DFT results

ZrTi2Ru3 in P4/mmm
functional: PET-MAD-S 1.6 (machine-learned potential)
B_0: 145 GPa

Hf2Zr3N4 in P-3m1
functional: SevenNet-l3i5 (machine-learned potential)
remark: doubtful: the cell is unstable against strain in DFT
B_0: 218 GPa